First-principles data

Task: estimate the HSE06 result for ordered Mg₀.₂₅Hg₀.₇₅Se [C2/m].
Answer: heat of formation -0.4 eV/atom

Task: estimate the HSE06 result for Ga₃AlMg₄Ba₄ [I4mm] (+1.5% uniaxial strain parallel to [110]).
Answer: theoretical bandgap energy 0.0 eV

Task: estimate the MACE-MPA-0 (machine-learned potential) result for Ru₂FeNb₃Ti₆ [Cmmm] (-4.5% uniaxial strain parallel to [100]).
Answer: mean atomic volume 16 Å3/atom

Task: estimate the optB88-vdW result for FeCl₂ [R3̄m].
Answer: theoretical bandgap energy 0.0 eV

Q: What does r2SCAN+SOC give for AlHgCuTe₃ [Cm]?
A: The theoretical bandgap energy is 0.4 eV.

Q: What does TPSSh give for Ge₂SnS₂Te [P3̄m1] (remark: doubtful: the gap is so narrow that the bands may be crossed or inverted)?
A: The theoretical Eg^dir is 0.127 eV.

Task: estimate the r²SCAN result for BaHTeI [P63mc].
Answer: hole eff. mass (directional harmonic avg.) 1.190 m₀, G_VRH 3.76 GPa, Hill Young's modulus EH 10.29 GPa, C11 20.37 GPa and C12 17.72 GPa

Q: What does r²SCAN give for LaNiO6Cl [P312] (remark: not the ground state)?
A: The Debye characteristic temperature from elastic data is 476.6 K.

Task: estimate the mBEEF result for Zn₂AgMgSe₄ [Ama2] (remark: doubtful: it includes the strain energy of another functional's geometry).
Answer: heat of formation -0.7 eV/atom

Q: What does PBEsol+DMFT give for MnPd4 [P-1] (+0.5% uniaxial strain along [010])?
A: The largest paramagnetic-state d-shell local moment at long times is 4.146 μB and the maximum instantaneous local moment of a d shell is 4.217 μB.

Task: estimate the PBEsol result for cubic perovskite TiSrO₃ (under +1.5% shear between [001] and [110]).
Answer: hole eff. mass (directional harmonic avg.) 1.114 m₀, median optical excitation energy 5.467 eV, total energy per atom referenced to zero strain 0.955 meV per atom and shearing stress 1.710 GPa

Q: What does PET-OMat-S (machine-learned potential) give for Al₂YLa [Amm2]?
A: The heat of formation is -0.4 eV/atom.